DFT results

a-InGaZnO$_4$ cooled at a rate of 3 × 10¹² K/s, Zn atom (bonded to 4 O; 3.54 Å from the defect) at an O vacancy (charge +2; the missing O was bonded to 3 Ga; nearest metals Ga at 1.7 Å, Ga at 2.1 Å, Ga at 2.7 Å, Ga at 2.7 Å and In at 3.3 Å); LAK on r2SCAN geometries (remark: such values missed their lab check; a learned potential made the glass; includes a lasting rearrangement of the glass); ⁶⁷Zn quadrupolar coupling constant C_Q -13.4 MHz